DFT results

RPBE ΔSCF on r2SCAN+rVV10 geometries predicts that a surface Ru atom (bonded to 6 Al and 4 Ru, and to Cl of the adsorbate; level with the adsorbate-free surface's top heavy atom; one of 4 alike) beside reacted SiMeCl3 (split into CH3Si (on Al and Ru) and 3 × Cl (on Al and Ru)) on bare RuAl(110) surface (coverage 1.00 per nm²) (remark: its lab check passed, but had no case like this; its calibration, in a metal, may not carry over; other products may be lower) has a Ru 3d5/2 core-electron binding energy (CEBE) from E_F on a scale anchored to one measured line of 278.62 eV.
PBEsol ΔSCF on r2SCAN+rVV10 geometries gives a surface Ru atom (bonded to 9 Ru, and to 2 C of the adsorbate; level with the adsorbate-free surface's top heavy atom; one of 2 alike) beside intact adsorbed Ru(EtCp)2 on clean Ru(0001) surface (coverage 0.99 per nm²) (remark: its lab check passed, but had no case like this; at best metastable, as a reacted form is lower) a Ru 3d5/2 core-electron binding energy (CEBE) from E_F on a scale anchored to one measured line of 279.75 eV and a Ru 3d5/2 binding energy shift relative to the substrate peak of -0.25 eV.